Compound & Theory & Remark & Result \\
\hline
BiGaO$_3$(001)/Bi$_4$Ge$_3$O$_{12}$(100) junction & r2SCAN+rVV10 & - & work of separation per unit area 1.13 J/m^2; shortest nearest-neighbor distance across the interface 1.79 Å; interface dipole (ID) -0.48 eV \\
LaRh$_2$(100)/Ba$_2$OTe(001) junction & r2SCAN+rVV10 & - & shortest nearest-neighbor distance across the interface 2.67 Å; interface dipole (ID) 1.62 eV \\
Ni(111)/BiOCl(001) (matlockite type) stack & r2SCAN+rVV10 & - & equilibrium interface separation d$_{eq}$ 2.36 Å \\
Pd(111)/Ta$_2$O$_5$(110) (B-type pentoxide type) stack & r2SCAN+rVV10 & this method failed a lab check: a work of adhesion's change between two substrates & interface separation energy 1.23 J/m^2; work of adhesion (capped at twice the metal surface energy) 1.23 J/m^2; contact angle (CA) 110 degrees \\
In$_{0.125}$Ga$_{0.875}$As$_{0.5}$P$_{0.5}$/GaP heterostructure, (001) orientation, at the in-plane lattice constant of GaP & HSE06+SOC & - & ΔE$_c$ (GaP relative to In$_{0.125}$Ga$_{0.875}$As$_{0.5}$P$_{0.5}$) 0.047 eV; ΔE$_v$ (In$_{0.125}$Ga$_{0.875}$As$_{0.5}$P$_{0.5}$ relative to GaP) 0.467 eV; calculated energy gap of In$_{0.125}$Ga$_{0.875}$As$_{0.5}$P$_{0.5}$ 1.705 eV; calculated energy gap of GaP 2.218 eV \\
GeS(001)/SrIn$_2$P$_2$(0001) junction & r2SCAN+rVV10 with HSE06 band edges & - & ΔE$_v$ (GeS relative to SrIn$_2$P$_2$) -0.53 eV; ΔE$_c$ (GeS relative to SrIn$_2$P$_2$) 0.15 eV \\
PtCoO$_2$/InGaAs$_2$(001) & r²SCAN & - & specific interface energy γ$_i$ -1.68 J/m^2 \\
MoSr/ZrO$_2$ gate stack & r2SCAN with HSE06 band edges & a learned potential made the glass; doubtful & hole injection barrier 4.307 eV \\
largely disordered CaRu on amorphous ZrO2 with 7 O/nm² between them & r²SCAN & a learned potential made the glass & vacuum WF of the gate electrode with the dielectric removed 2.976 eV \\
Ni$_2$B(211)/ZrS(001) junction & r2SCAN+rVV10 & - & work of separation per unit area 1.92 J/m^2; shortest nearest-neighbor distance across the interface 2.18 Å; contact potential 1.93 eV \\
ZnSiAs$_2$(110)/AgAlS$_2$(110) junction, lattice match 2 & r2SCAN+rVV10 with HSE06 band edges & this method missed its lab check & ΔE$_v$ (ZnSiAs$_2$ relative to AgAlS$_2$) 1.21 eV; ΔE$_c$ (ZnSiAs$_2$ relative to AgAlS$_2$) -0.29 eV \\
Nb(110)/TlCl(110) junction & r2SCAN+rVV10 & this method failed a lab check: work of separation & work of separation per unit area 1.59 J/m^2 \\
YGa/ZnO(000$\bar{1}$) & r2SCAN with HSE06 band edges & this method failed its lab check & electron injection barrier -0.75 eV; hole injection barrier 3.25 eV \\
Zr$_3$Cu$_4$Si$_2$/Ge(110) & r²SCAN & - & specific interface energy γ$_i$ 0.37 J/m^2 \\
I-42d SiO2(110) on P63/mmc Ru(10-11) & r2SCAN+rVV10 & this method missed its lab check & film's static dielectric constant along the surface normal 3.78 \\
SiGe channel with a Hf$_{0.7}$Sr$_{0.3}$O$_{1.7}$ dielectric & r²SCAN & a learned potential made the glass; this method failed its lab check & insulator density 7.397 g/cm^3; ε$_{inf}$ (insulator) 3.642 \\
HfGa$_3$/GaN(10$\bar{1}$0) & r²SCAN & - & specific interface energy γ$_i$ 1.04 J/m^2 \\
V$_2$AlC(0001) on InSe(0001) [P6$_3$/mmc] & r2SCAN+rVV10 with HSE06 band edges & this method failed a lab check: a barrier's change between two metals on one substrate & electron injection barrier 0.46 eV; hole injection barrier 0.66 eV \\
Nb$_3$Pt/InAlP$_2$(110) & r2SCAN with HSE06 band edges & this method failed its lab check & electron injection barrier 0.98 eV; hole injection barrier 1.25 eV \\
Ir(110)/Ga$_2$AsP(100) [zincblende (110)] junction & r2SCAN+rVV10 & - & shortest nearest-neighbor distance across the interface 2.19 Å; interface dipole (ID) 0.35 eV \\
TiN(001)/Ti-terminated PbTiO$_3$(100) (tetragonal perovskite type) stack & r2SCAN+rVV10 & - & equilibrium interface separation d$_{eq}$ 1.86 Å \\
perovskite CaSnO$_3$(100)/CaBr$_2$(010) junction & r2SCAN+rVV10 & - & work of separation per unit area 1.04 J/m^2; shortest nearest-neighbor distance across the interface 2.25 Å; interface dipole (ID) -0.82 eV \\
GaN channel with a TiZnO$_3$ dielectric & r²SCAN & a learned potential made the glass & insulator density 4.268 g/cm^3; ε$_{inf}$ (insulator) 4.369 \\
LaTe(100) on hexagonal CdSe(11$\bar{2}$0) & r2SCAN+rVV10 with HSE06 band edges & this method failed a lab check: a barrier's change between two metals on one substrate & electron injection barrier -0.32 eV; hole injection barrier 1.78 eV \\